Computed values

Crystal, Space group, System, Theory, Workfunction [eV]
CaMgCu, P-62m, "(10-10) surface, 19.5 Å thick film", r2SCAN+D3(BJ)-ATM, 2.80
Sc2BiO2, I4/mmm, "(101) surface, 3.5 Å thick film", HSE06, 3.80
Y2SnC, R-3m, "(11-20) surface, 3.6 Å thick film", r²SCAN, 2.69
ZrCoSi3, Cmmm, "(100) surface, 3.8 Å thick film", HSE06, 4.27